{"compound": "Cl1 Ho3 O4", "space_group": "R-3m", "method": "r2SCAN+D4", "cell volume per atom [Å3/atom]": 15.2}
{"compound": "AlO(OH)", "space_group": "R3m", "method": "r2SCAN+D4", "net spin moment [μ_B/atom]": 0.00}
{"compound": "Al1 F4 Na1", "space_group": "Cmcm", "method": "r2SCAN+rVV10", "frequency of the lowest-lying optic mode at the zone centre [cm-1]": -21, "highest optical phonon frequency for q → 0 including the nonanalytic term [cm-1]": 760}
{"compound": "Ag2 Ba1 Sb1 Sn1", "space_group": "I4mm", "method": "PBEsol", "formation energy from the elements [eV atom⁻¹]": -0.48}